First-principles data

Within SG4, AlNaI4 (I-4, tetragonal) (remark: doubtful: it relaxed to a cell whose proportions differ from the given one's by over 8%) is found to have a me* of 0.47 m_0.

V3Li2NaO6 (Cm, monoclinic) was studied in DFT (r2SCAN) (remark: doubtful), where its me* equals 1.22 m_0.